Computed values

a single Ni adatom at an A step (with a square microfacet) of Pt(111) by transition-state theory on PBEsol (remark: the same calculation in r2SCAN+rVV10 missed its lab check on barriers) → step-down hop rate per path at 25 °C 21000 s⁻¹, step-down hop rate per path at 100 °C 940000 s⁻¹, step-down hop rate per path at 250 °C 6.9e+07 s⁻¹, step-down hop rate per path at 400 °C 7.5e+08 s⁻¹
amorphous C96H54 (a-C:H, [H] = 36 at.%), reaction C=C + HCl → C(Cl)-CH of one molecule with one C=C bond, at one 1.34 Å bond picked for a low transition state, with the attacked C bonded to 3 C, and the double bond's other C to 1 H and 2 C at angles of 110° and 126° to the bond by PBE0-D3(BJ) on r²SCAN+rVV10 geometries (remark: not checked against measurements; the glass is a bond-switching model) → energy of the unreacted molecule adjacent to the bond vs. the isolated molecule and guest-free glass -0.29 eV
reaction H2* → 2 H* on Rh(211) precovered with 2.2 MeCp per nm², in-plane cell area 1.78 nm² by harmonic transition-state theory on rev-vdW-DF2 (remark: this method missed its lab check on clean surfaces' barriers; no saddle, as the path falls straight to the products) → log₁₀(k_−1/s⁻¹), reverse step, per site with θ = 1 for each reacting adsorbate, T = 300 °C 7.8
zinc-blende gallium(III) arsenide, pair made of S on the As site and an interstitial H atom, spin-1/2 defect with charge +1 in a roughly C_3v configuration by PBEsol on HSE06 geometries (remark: this charge is never the stable one) → total spin population on the As atoms 0.24 electrons, total spin population on the Ga atoms 0.27 electrons, total spin population on the H atoms 0.22 electrons, total spin population on the S atoms 0.28 electrons
amorphous InGaZnO_x (In/Ga/Zn molar ratio 1/3/6), Zn atom (bonded to 4 O; 3.90 Å from the defect) at an O vacancy holding one H (charge +1; as H on metal; the missing O was bonded to 2 Ga and 2 Zn; nearest metals Zn at 1.8 Å, Ga at 1.9 Å, Ga at 2.4 Å, Zn at 2.4 Å and Ga at 3.5 Å) by HSE06 on r²SCAN geometries (remark: such values missed their lab check; a learned potential made the glass) → C_Q (e²qQ/h) of ⁶⁷Zn -28.3 MHz
one S atom on free-standing monolayer 1H-WS2 with one S vacancy in the upper face, where it lands from above by r²SCAN+rVV10 → calculated gap between the highest occupied and lowest unoccupied states at Γ for a sheet supercell of 80 atoms 1.95 eV
trigonal Ni2Al3 [P-3m1], Ni2Al3-type (D5₁₃), relaxed shear on (11-20) along [0001] by r²SCAN (remark: the indices depend on the axes' setting, which may be turned 180° about c from the usual one) → length of the most stretched Al–Al bond at 17.5% shear strain 3.014 Å, length of the most stretched Al–Al bond at 19.2% shear strain 3.080 Å, length of the most stretched Al–Al bond at 21% shear strain 3.199 Å
A-lanthanum(III) oxide, pair made of Hf on the La site and N on the O site, charge -2, on the O site with 4 La at 2.37 to 2.45 Å, atom: Hf with 1 N at 2.02 Å and 4 O at 2.07 to 2.23 Å, part of the defect by HSE06 ΔSCF on r²SCAN geometries (remark: such values missed their lab check, which had only other elements; the frozen core may make Hf's shifts 10 to 20% too large) → Hf 4f core-level shift with respect to Hf_La in the +1 charge state -1.43 eV
amorphous In-Zn oxide (In:Zn = 5:1), Zn atom (bonded to 4 O; 3.73 Å from the defect) at an O vacancy holding one H (charge -1; as H on metal; the missing O was bonded to 4 In; nearest metals In at 1.9 Å, In at 2.0 Å, In at 2.3 Å, In at 2.9 Å and Zn at 3.7 Å) by HSE06 on r²SCAN geometries (remark: such values missed their lab check; a learned potential made the glass; it may ionize in a larger cell; metals trap two of the electrons, and in HSE06 such forms are almost never as stable as charge +1) → C_Q (e²qQ/h) of ⁶⁷Zn -19.3 MHz
reaction Si(CH2SiH3)(OH)2-NHSiH3 + HF + H3PO4 (aq, Si-N cleavage, SiCN cluster model), associative mechanism, 3 additional explicit waters, preformed etchant complex at 1 mol/L by PBE0-D3(BJ)/SMD//B3LYP-D4 (remark: this method missed its lab check; the change with temperature is unreliable; ωB97M-V's Si-N barriers are far below those from measured etch rates) → log10 of the pseudo-first-order Eyring rate constant per bond in s⁻¹ at 80 °C and 1 mol/L preassociated etchant 4.4, log10 of the pseudo-first-order Eyring rate constant per bond in s⁻¹ at 160 °C and 1 mol/L preassociated etchant 3.8
a 2-atom Ti cluster on α-cristobalite SiO2(101) with 2.4 OSiMe3 and 2.4 OH per nm², unreacted with the surface by HSE06+D3(BJ)//r²SCAN+rVV10 (remark: the same calculation in r2SCAN+rVV10 missed its lab check; may include a change of the surface itself; an atom lies within the surface; rests on an intact structure that is metastable against reacting with the surface; the flat form may be barely stable, or a saddle) → E_upright/heaped − E_flat 1.00 eV
interstitial O near the interface of amorphous Al2O3 on amorphous SiO2, 0.9 Å into the amorphous Al2O3 from interface 2, bonded to 4 Al at charge +2, bonded to 4 Al at charge -2, Fermi level at the VBM of amorphous Al2O3, against O2 molecules by HISS (remark: one site in one model; the defect moves or rebonds away from this site; not checked against measurements) → ΔEf, charge state 0 1.07 eV, ΔEf, charge state -2 5.12 eV